Relaxed structures from a DFT study of CH2CHCHCH adsorbed on Rh(100)

They can include metastable forms and reference structures, such as a clean host or a free molecule. Learned potentials proposed many of the starting structures, and made any amorphous part.

A slab (C4H5Rh80), relaxed in rev-vdW-DF2 with the first 48 atoms held:
89
Lattice="10.7803 0 0 0 10.7803 0 0 0 22.5" pbc="T T F"
Rh 0 0 6
Rh 2.695 0 6
Rh 5.39 0 6
Rh 8.085 0 6
Rh 0 2.695 6
Rh 2.695 2.695 6
Rh 5.39 2.695 6
Rh 8.085 2.695 6
Rh 0 5.39 6
Rh 2.695 5.39 6
Rh 5.39 5.39 6
Rh 8.085 5.39 6
Rh 0 8.085 6
Rh 2.695 8.085 6
Rh 5.39 8.085 6
Rh 8.085 8.085 6
Rh 1.347 1.347 7.906
Rh 4.043 1.347 7.906
Rh 6.738 1.347 7.906
Rh 9.433 1.347 7.906
Rh 1.347 4.043 7.906
Rh 4.043 4.043 7.906
Rh 6.738 4.043 7.906
Rh 9.433 4.043 7.906
Rh 1.347 6.738 7.906
Rh 4.043 6.738 7.906
Rh 6.738 6.738 7.906
Rh 9.433 6.738 7.906
Rh 1.347 9.433 7.906
Rh 4.043 9.433 7.906
Rh 6.738 9.433 7.906
Rh 9.433 9.433 7.906
Rh 0 0 9.811
Rh 2.695 0 9.811
Rh 5.39 0 9.811
Rh 8.085 0 9.811
Rh 0 2.695 9.811
Rh 2.695 2.695 9.811
Rh 5.39 2.695 9.811
Rh 8.085 2.695 9.811
Rh 0 5.39 9.811
Rh 2.695 5.39 9.811
Rh 5.39 5.39 9.811
Rh 8.085 5.39 9.811
Rh 0 8.085 9.811
Rh 2.695 8.085 9.811
Rh 5.39 8.085 9.811
Rh 8.085 8.085 9.811
Rh 1.348 1.346 11.727
Rh 4.043 1.342 11.733
Rh 6.746 1.347 11.742
Rh 9.438 1.348 11.741
Rh 1.347 4.047 11.724
Rh 4.042 4.046 11.733
Rh 6.739 4.041 11.741
Rh 9.427 4.039 11.734
Rh 1.345 6.738 11.725
Rh 4.043 6.741 11.729
Rh 6.741 6.734 11.738
Rh 9.429 6.738 11.736
Rh 1.348 9.429 11.724
Rh 4.051 9.433 11.739
Rh 6.735 9.432 11.738
Rh 9.419 9.44 11.742
Rh 0.015 2.708 13.543
Rh 2.683 2.7 13.544
Rh 0.029 10.77 13.544
Rh 2.687 10.775 13.548
Rh 5.399 0.025 13.616
Rh 5.368 2.699 13.583
Rh 2.691 5.395 13.551
Rh 5.386 5.399 13.553
Rh 8.086 5.374 13.561
Rh 10.779 5.39 13.553
Rh 0.002 8.085 13.554
Rh 2.694 8.087 13.553
Rh 5.386 8.073 13.557
Rh 8.085 8.071 13.556
Rh 8.096 2.697 13.658
Rh 8.111 10.73 13.673
C 8.246 1.395 15.186
C 5.782 0.794 15.605
C 5.303 2.177 15.616
C 7.216 0.526 15.66
H 9.191 1.425 15.749
H 4.271 2.295 15.972
H 5.99 2.922 16.04
H 5.153 0.051 16.12
H 7.511 10.507 16.354

A slab (C4H5Rh80), relaxed in rev-vdW-DF2 with the first 48 atoms held:
89
Lattice="10.7803 0 0 0 10.7803 0 0 0 22.5" pbc="T T F"
Rh 0 0 6
Rh 2.695 0 6
Rh 5.39 0 6
Rh 8.085 0 6
Rh 0 2.695 6
Rh 2.695 2.695 6
Rh 5.39 2.695 6
Rh 8.085 2.695 6
Rh 0 5.39 6
Rh 2.695 5.39 6
Rh 5.39 5.39 6
Rh 8.085 5.39 6
Rh 0 8.085 6
Rh 2.695 8.085 6
Rh 5.39 8.085 6
Rh 8.085 8.085 6
Rh 1.347 1.347 7.906
Rh 4.043 1.347 7.906
Rh 6.738 1.347 7.906
Rh 9.433 1.347 7.906
Rh 1.347 4.043 7.906
Rh 4.043 4.043 7.906
Rh 6.738 4.043 7.906
Rh 9.433 4.043 7.906
Rh 1.347 6.738 7.906
Rh 4.043 6.738 7.906
Rh 6.738 6.738 7.906
Rh 9.433 6.738 7.906
Rh 1.347 9.433 7.906
Rh 4.043 9.433 7.906
Rh 6.738 9.433 7.906
Rh 9.433 9.433 7.906
Rh 0 0 9.811
Rh 2.695 0 9.811
Rh 5.39 0 9.811
Rh 8.085 0 9.811
Rh 0 2.695 9.811
Rh 2.695 2.695 9.811
Rh 5.39 2.695 9.811
Rh 8.085 2.695 9.811
Rh 0 5.39 9.811
Rh 2.695 5.39 9.811
Rh 5.39 5.39 9.811
Rh 8.085 5.39 9.811
Rh 0 8.085 9.811
Rh 2.695 8.085 9.811
Rh 5.39 8.085 9.811
Rh 8.085 8.085 9.811
Rh 1.353 1.342 11.72
Rh 4.043 1.346 11.723
Rh 6.731 1.348 11.717
Rh 9.433 1.348 11.72
Rh 4.048 4.046 11.732
Rh 9.435 4.042 11.742
Rh 1.347 4.05 11.732
Rh 6.743 4.053 11.732
Rh 1.339 6.735 11.745
Rh 4.046 6.735 11.735
Rh 6.747 6.737 11.738
Rh 1.337 9.413 11.744
Rh 4.039 9.43 11.728
Rh 6.746 9.422 11.73
Rh 9.433 9.434 11.735
Rh 9.432 6.74 11.754
Rh 0.005 0.019 13.54
Rh 5.39 0.002 13.55
Rh 8.077 0.022 13.535
Rh 0.015 2.661 13.538
Rh 2.701 2.689 13.55
Rh 8.071 2.676 13.536
Rh 5.379 8.09 13.547
Rh 5.389 2.694 13.55
Rh 2.72 5.382 13.552
Rh 5.409 5.389 13.561
Rh 2.705 8.084 13.553
Rh 8.013 8.109 13.616
Rh 2.696 10.779 13.552
Rh 0.078 5.343 13.676
Rh 8.084 5.386 13.66
Rh 0.019 8.092 13.675
C 9.363 5.089 15.172
C 9.42 8.246 15.404
H 8.393 7.764 15.516
H 9.235 4.106 15.655
C 10.392 5.906 15.731
C 10.507 7.354 15.702
H 9.462 9.246 15.841
H 0.564 7.76 16.279
H 0.29 5.415 16.441

A slab (C4H5Rh80), relaxed in rev-vdW-DF2 with the first 48 atoms held:
89
Lattice="10.7803 0 0 0 10.7803 0 0 0 22.5" pbc="T T F"
Rh 0 0 6
Rh 2.695 0 6
Rh 5.39 0 6
Rh 8.085 0 6
Rh 0 2.695 6
Rh 2.695 2.695 6
Rh 5.39 2.695 6
Rh 8.085 2.695 6
Rh 0 5.39 6
Rh 2.695 5.39 6
Rh 5.39 5.39 6
Rh 8.085 5.39 6
Rh 0 8.085 6
Rh 2.695 8.085 6
Rh 5.39 8.085 6
Rh 8.085 8.085 6
Rh 1.347 1.347 7.906
Rh 4.043 1.347 7.906
Rh 6.738 1.347 7.906
Rh 9.433 1.347 7.906
Rh 1.347 4.043 7.906
Rh 4.043 4.043 7.906
Rh 6.738 4.043 7.906
Rh 9.433 4.043 7.906
Rh 1.347 6.738 7.906
Rh 4.043 6.738 7.906
Rh 6.738 6.738 7.906
Rh 9.433 6.738 7.906
Rh 1.347 9.433 7.906
Rh 4.043 9.433 7.906
Rh 6.738 9.433 7.906
Rh 9.433 9.433 7.906
Rh 0 0 9.811
Rh 2.695 0 9.811
Rh 5.39 0 9.811
Rh 8.085 0 9.811
Rh 0 2.695 9.811
Rh 2.695 2.695 9.811
Rh 5.39 2.695 9.811
Rh 8.085 2.695 9.811
Rh 0 5.39 9.811
Rh 2.695 5.39 9.811
Rh 5.39 5.39 9.811
Rh 8.085 5.39 9.811
Rh 0 8.085 9.811
Rh 2.695 8.085 9.811
Rh 5.39 8.085 9.811
Rh 8.085 8.085 9.811
Rh 1.339 1.348 11.74
Rh 4.043 1.344 11.725
Rh 9.436 1.346 11.738
Rh 6.752 1.355 11.742
Rh 1.348 4.037 11.733
Rh 4.043 4.042 11.727
Rh 6.733 4.043 11.741
Rh 9.425 4.042 11.742
Rh 1.349 6.742 11.732
Rh 4.044 6.742 11.724
Rh 6.744 6.734 11.734
Rh 9.431 6.736 11.741
Rh 1.348 9.437 11.729
Rh 4.046 9.433 11.725
Rh 6.742 9.433 11.736
Rh 9.43 9.429 11.738
Rh 2.704 2.69 13.548
Rh 5.362 2.685 13.544
Rh 2.709 5.395 13.544
Rh 5.376 5.403 13.543
Rh 2.696 0.002 13.554
Rh 5.388 -0.001 13.554
Rh 10.774 2.72 13.616
Rh 0.024 5.396 13.581
Rh 0.005 8.094 13.553
Rh 2.699 8.09 13.551
Rh 5.392 8.085 13.553
Rh 8.085 8.069 13.561
Rh 0.004 10.768 13.557
Rh 8.086 10.766 13.557
Rh 8.061 2.645 13.673
Rh 8.076 5.391 13.659
C 7.941 4.087 15.188
C 10.408 3.503 15.604
C 0.098 4.888 15.615
C 8.978 3.224 15.659
H 6.999 4.114 15.756
H 1.129 5.015 15.969
H 10.185 5.63 16.039
H 0.265 2.765 16.117
H 8.69 2.42 16.35

A slab (C4H5Rh80), relaxed in rev-vdW-DF2 with the first 48 atoms held:
89
Lattice="10.7803 0 0 0 10.7803 0 0 0 22.5" pbc="T T F"
Rh 0 0 6
Rh 2.695 0 6
Rh 5.39 0 6
Rh 8.085 0 6
Rh 0 2.695 6
Rh 2.695 2.695 6
Rh 5.39 2.695 6
Rh 8.085 2.695 6
Rh 0 5.39 6
Rh 2.695 5.39 6
Rh 5.39 5.39 6
Rh 8.085 5.39 6
Rh 0 8.085 6
Rh 2.695 8.085 6
Rh 5.39 8.085 6
Rh 8.085 8.085 6
Rh 1.347 1.347 7.906
Rh 4.043 1.347 7.906
Rh 6.738 1.347 7.906
Rh 9.433 1.347 7.906
Rh 1.347 4.043 7.906
Rh 4.043 4.043 7.906
Rh 6.738 4.043 7.906
Rh 9.433 4.043 7.906
Rh 1.347 6.738 7.906
Rh 4.043 6.738 7.906
Rh 6.738 6.738 7.906
Rh 9.433 6.738 7.906
Rh 1.347 9.433 7.906
Rh 4.043 9.433 7.906
Rh 6.738 9.433 7.906
Rh 9.433 9.433 7.906
Rh 0 0 9.811
Rh 2.695 0 9.811
Rh 5.39 0 9.811
Rh 8.085 0 9.811
Rh 0 2.695 9.811
Rh 2.695 2.695 9.811
Rh 5.39 2.695 9.811
Rh 8.085 2.695 9.811
Rh 0 5.39 9.811
Rh 2.695 5.39 9.811
Rh 5.39 5.39 9.811
Rh 8.085 5.39 9.811
Rh 0 8.085 9.811
Rh 2.695 8.085 9.811
Rh 5.39 8.085 9.811
Rh 8.085 8.085 9.811
Rh 6.74 1.343 11.736
Rh 9.431 1.347 11.727
Rh 4.046 1.356 11.728
Rh 4.037 4.048 11.748
Rh 6.732 4.042 11.727
Rh 9.435 4.041 11.727
Rh 1.341 6.719 11.731
Rh 4.042 6.734 11.73
Rh 6.737 6.736 11.726
Rh 9.433 6.742 11.721
Rh 1.341 9.433 11.726
Rh 4.044 9.441 11.726
Rh 6.74 9.441 11.735
Rh 9.436 9.441 11.73
Rh 1.35 1.341 11.752
Rh 1.359 4.04 11.754
Rh 10.757 5.364 13.543
Rh 5.411 8.088 13.537
Rh 8.069 8.084 13.542
Rh 5.38 0.006 13.555
Rh 8.105 0.006 13.559
Rh 2.703 2.692 13.567
Rh 5.388 2.692 13.555
Rh 8.089 2.695 13.553
Rh 10.773 2.682 13.555
Rh 5.393 5.388 13.559
Rh 8.078 5.386 13.551
Rh 2.754 8.072 13.571
Rh 10.685 8.052 13.6
Rh 2.68 5.436 13.664
Rh 0.04 10.747 13.682
Rh 2.683 10.758 13.651
C 1.392 10.063 15.085
C 1.39 8.597 15.192
H 0.349 8.092 15.4
C 2.332 6.273 15.649
C 2.47 7.729 15.634
H 1.307 5.908 15.835
H 1.42 10.675 16.005
H 3.326 8.184 16.145
H 3.085 5.747 16.25

A slab (C4H5Rh80), relaxed in rev-vdW-DF2 with the first 48 atoms held:
89
Lattice="10.7803 0 0 0 10.7803 0 0 0 22.5" pbc="T T F"
Rh 0 0 6
Rh 2.695 0 6
Rh 5.39 0 6
Rh 8.085 0 6
Rh 0 2.695 6
Rh 2.695 2.695 6
Rh 5.39 2.695 6
Rh 8.085 2.695 6
Rh 0 5.39 6
Rh 2.695 5.39 6
Rh 5.39 5.39 6
Rh 8.085 5.39 6
Rh 0 8.085 6
Rh 2.695 8.085 6
Rh 5.39 8.085 6
Rh 8.085 8.085 6
Rh 1.347 1.347 7.906
Rh 4.043 1.347 7.906
Rh 6.738 1.347 7.906
Rh 9.433 1.347 7.906
Rh 1.347 4.043 7.906
Rh 4.043 4.043 7.906
Rh 6.738 4.043 7.906
Rh 9.433 4.043 7.906
Rh 1.347 6.738 7.906
Rh 4.043 6.738 7.906
Rh 6.738 6.738 7.906
Rh 9.433 6.738 7.906
Rh 1.347 9.433 7.906
Rh 4.043 9.433 7.906
Rh 6.738 9.433 7.906
Rh 9.433 9.433 7.906
Rh 0 0 9.811
Rh 2.695 0 9.811
Rh 5.39 0 9.811
Rh 8.085 0 9.811
Rh 0 2.695 9.811
Rh 2.695 2.695 9.811
Rh 5.39 2.695 9.811
Rh 8.085 2.695 9.811
Rh 0 5.39 9.811
Rh 2.695 5.39 9.811
Rh 5.39 5.39 9.811
Rh 8.085 5.39 9.811
Rh 0 8.085 9.811
Rh 2.695 8.085 9.811
Rh 5.39 8.085 9.811
Rh 8.085 8.085 9.811
Rh 1.344 1.345 11.735
Rh 4.046 1.343 11.732
Rh 1.353 4.044 11.723
Rh 4.052 4.032 11.731
Rh 6.745 4.038 11.74
Rh 9.437 4.039 11.727
Rh 1.348 6.741 11.722
Rh 4.037 6.736 11.718
Rh 6.74 6.733 11.727
Rh 9.435 6.741 11.724
Rh 1.342 9.44 11.736
Rh 4.039 9.432 11.725
Rh 6.736 9.428 11.741
Rh 9.419 9.454 11.745
Rh 6.735 1.344 11.758
Rh 9.419 1.359 11.75
Rh 0.025 2.705 13.547
Rh 2.689 2.697 13.549
Rh 0.011 5.398 13.548
Rh 5.383 5.396 13.545
Rh 8.093 5.411 13.545
Rh 5.374 8.059 13.538
Rh 8.095 8.065 13.543
Rh 0.003 0.003 13.56
Rh 2.704 -0.001 13.556
Rh 5.345 2.708 13.575
Rh 2.698 5.391 13.551
Rh -0.001 8.086 13.552
Rh 2.689 8.083 13.551
Rh 5.36 10.746 13.641
Rh 8.133 2.736 13.672
Rh 8.113 10.761 13.703
C 6.613 10.54 15.188
C 7.108 2.23 15.496
H 6.014 2.475 15.547
C 7.442 0.816 15.655
H 6.603 9.594 15.747
C 8.043 3.275 15.752
H 7.666 4.276 15.978
H 9.012 3.032 16.199
H 8.216 0.594 16.404
